Simulation summary

When a top Hf atom (originally bonded to 4 O and 3 Cl) carrying 1 OiPr (the surface has 1 Cl fewer) on chlorinated monoclinic HfO2(-111), with 9.2 Cl per nm² (1.31 nm² cell) is calculated with r2SCAN+rVV10 (remark: a state may be metastable; includes the strain of a crowded layer), the Bader atomic charge of Hf is 2.54 e, the total Bader charge on the ligands is -0.50 e, the displacement of the Hf atom toward the vacuum is 2.54 Å, the minimum bond length of the Hf atom to the surface is 2.09 Å and the residual coordination number of the Hf atom to the surface is 4.
When a top Hf atom (originally bonded to 6 F) carrying 3 hfac (the surface has 3 F fewer) on amorphous HfF4 (a-HfF4) (in-plane supercell area: 1.39 nm2) is calculated with r2SCAN+rVV10 (remark: a state may be metastable; crowded by its periodic images; includes a rearrangement of the surface; one site of one small amorphous model), the Bader atomic charge of Hf is 2.85 e, the total Bader charge on the ligands is -2.02 e, the displacement of the Hf atom toward the vacuum is 0.93 Å, the minimum bond length of the Hf atom to the surface is 2.04 Å and the residual coordination number of the Hf atom to the surface is 2.
We ran r2SCAN+rVV10 on the added Hf atom (originally bonded to 6 F) carrying 1 NH3 on HfF4(100) with one added HfF4 unit (in-plane supercell area: 1.52 nm2) and found that its Bader atomic charge of Hf is 2.85 e, its total Bader charge on the ligands is 0.14 e, its displacement of the Hf atom toward the vacuum is -0.08 Å, its minimum bond length of the Hf atom to the surface is 1.97 Å and its residual coordination number of the Hf atom to the surface is 4.
We ran r2SCAN+rVV10 on a top Hf atom (originally bonded to 6 O) carrying 2 tfac (the surface has 2 H on its O atoms; tfac = trifluoroacetylacetonate) on uncovered monoclinic HfO2 (-111) (in-plane supercell area: 1.31 nm2) (remark: a state may be metastable) and found that its Bader atomic charge of Hf is 2.76 e, its total Bader charge on the ligands is -1.52 e, its displacement of the Hf atom toward the vacuum is 0.03 Å, its minimum bond length of the Hf atom to the surface is 2.05 Å and its residual coordination number of the Hf atom to the surface is 5.